NaCdPO$_4$ (sodium cadmium phosphate) in I$\bar{4}$, no. 82, +1.5% biaxial strain in the (100) plane; r²SCAN; calculated band-gap energy: 3.7 eV